Calculated properties

VWGe2Si2 in P4mm, No. 99 was studied in MS-PBEl, where its DOS within ~0.2 eV of EF equals 0.322 states/eV per atom.
Within MACE-MPA-0 (machine-learned potential), Ba2TiNbO6 in Fm-3m, No. 225 (at 6 GPa) is found to have a V/N of 13.3 Å^3/atom.
Ca2MgAu in Cmmm, No. 65 was studied in r2SCAN, where its V/N equals 27.1 Å^3/atom.
Within r2SCAN, Rb4Al3GaSi2Ge2 in Imm2 (remark: doubtful: two programs disagree under PBEsol) is found to have a V/N of 30.5 Å^3/atom.
Within AM05, Sr2Ca2Cd2P2BiSb in Cm, No. 8 (remark: doubtful: it includes the strain energy of another functional's geometry) is found to have an E_f of -0.84 eV/atom.
Zr2Mg3Ge in Pmm2, No. 25 was studied in MACE-MPA-0 (machine-learned potential), where its lowest optical phonon frequency at Γ (imaginary shown as negative) equals -86.57 cm^-1.
Within LDA, Zr3Pt2PdZn3 in P-62m, No. 189 (remark: doubtful: it includes the strain energy of another functional's geometry) is found to have an E_f of -0.77 eV/atom.
Within PBEsol, AgMg3Zn2 in Amm2, No. 38 is found to have a V/N of 17.4 Å^3/atom.
Within LDA, Ca2In4S5O3 in Cm (remark: doubtful: it includes the strain energy of another functional's geometry) is found to have a CaIn2O4–CaIn2S4 mixing energy (Fd-3m endmembers as reference) of 47.79 meV atom⁻¹.
Within PBEsol, ordered Ba0.5Ca0.5InN in Imma, No. 74 (on the lattice of BaSrIn2N2) is found to have a lowest optical phonon frequency at Γ (imaginary shown as negative) of -103.4 cm^-1.
Within SevenNet-l3i5 (machine-learned potential), Cr2Ta2C3 in C2/m, No. 12 (+2% biaxial strain in the (010) plane) is found to have an E_strained − E_unstrained of 10.25 meV atom⁻¹ and a mean in-plane stress σ∥ (positive = tensile) of 7.439 GPa.
Within MS-B86bl, Y2SbSe in P4/mmm is found to have a DOS within ~0.2 eV of EF of 0.354 states/eV per atom and a mean Fermi velocity ⟨vF⟩ of 7.211 10⁵ m/s.
Ga2SnI6 in R3, No. 146 was studied in PBEsol+D3(BJ), where its bulk modulus equals 23 GPa.
ZrRhPt in P63/mmc, No. 194 was studied in PBEsol, where its electron-phonon resistivity at 300 K equals 39.0 μΩ·cm.
Within PBEsol, In4Ni4BiSb3 in P-43m, No. 215 is found to have a V/N of 20.1 Å^3/atom.
Cd2ScGe in P4/mmm (on the lattice of Mg2ScGe) was studied in PBEsol, where its basal-plane resistivity due to electron-phonon scattering at room temperature equals 9.575 μΩ·cm, its c-axis resistivity due to electron-phonon scattering at room temperature equals 12.89 μΩ·cm, its λep equals 0.253 and its electron mean free path λ (300 K) equals 13.89 nm.
AgSbF6 in R-3, No. 148 was studied in SevenNet-l3i5 (machine-learned potential), where its bulk modulus equals 5 GPa.
Within PBEsol on HSE06 bands+SOC, ScIn2N3 in P3m1, No. 156 (-1% biaxial strain in the (0001) plane) is found to have an isotropically averaged electron mobility μe at room temperature of 1074 cm²/(V s), an average electron mobility in the strained plane at room temperature of 1155 cm²/(V s), a mobility of electrons along the normal to the strained plane at room temperature of 912.0 cm²/(V s), a μh (300 K, directional average) of 35.30 cm²/(V s), an average μh in the strain plane at room temperature of 51.05 cm²/(V s) and a hole mobility perpendicular to the strained plane at room temperature of 3.806 cm²/(V s).
When NaN3 (R-3m) is measured, the static permittivity is 6.4. Within PBEsol, β-NaN3 is found to have an ε(0) of 4.9.
Within PET-OMat-S (machine-learned potential), ordered PdNiGe0.5Si0.5 in P4mm, No. 99 is found to have a lowest optical phonon frequency at Γ (imaginary shown as negative) of 108.0 cm^-1.
Within r2SCAN, MgNbAl4 in F-43m, No. 216 (remark: without LO-TO splitting) is found to have a highest optical phonon frequency at Γ of 535 cm^-1.
Within r2SCAN+D3(BJ), SrGe2 in I41/amd, No. 141 is found to have a DOS within ~0.2 eV of EF of 0.350 states/eV per atom.
Within r2SCAN+rVV10, ordered W0.5Mo0.5S1.5Se0.5 in P3m1, No. 156 (at 4 GPa) is found to have a V/N of 17.5 Å^3/atom.
Within HSE06, Ba2SrPbSe4 in P2/m, No. 10 (+2.25% biaxial strain in the (001) plane, other dimensions held) is found to have a computed electronic band gap of 2.86 eV.